First-principles data

formula  case  theory  remark  result
Ta(NMe2)5 adsorbed on amorphous SiO2 with 4.1 Si-CH3 per nm²  coverage 0.69 per nm², intact  RPBE-D3//r2SCAN+rVV10  not checked against measurements; one small patch, and a learned potential made the glass  adsorption energy, defined as E(adsorbate/surface) − E(surface) − E(free adsorbate) -0.73 eV
reaction ring-C6* → chain-C6* on Si-terminated MnP-type RhSi(011) (axes b < a < c)  chain-C6: a chain of bare carbon atoms, ring-C6: a ring of bare carbon atoms  harmonic transition-state theory on r2SCAN+rVV10//rev-vdW-DF2  the same calculation in rev-vdW-DF2 missed its lab check on barriers  log10 of the rate constant of the forward reaction in s⁻¹ at 200 °C 7.2; log10 of the rate constant of the forward reaction in s⁻¹ at 300 °C 8.3; log10 of the rate constant of the forward reaction in s⁻¹ at 400 °C 9.1; log10(k_rev/s⁻¹) at 300 °C -1.2
gaseous Ir(CO)(N2)  name: carbonyl(dinitrogen)iridium  PBE0-D3(BJ)//ωB97X-D3(BJ)  not checked against measurements; includes a large, rough spin-orbit shift  electron affinity at the fixed neutral geometry 1.18 eV; EA_ad 1.57 eV; negative-ion vertical detachment energy 1.93 eV
Br in place of one N atom in the top plane of the TiN(100) surface  Br relaxes off the site  r2SCAN+rVV10 on rescaled rev-vdW-DF2 geometries  the same calculation in rev-vdW-DF2 missed its lab check on pure metals  substitution energy (Br taken from gaseous HBr minus ½ H2, N returned to gaseous NH3 minus 3/2 H2) -0.44 eV; energy of segregation from the corresponding site 4.3 Å deep to this site (negative if favorable) -7.20 eV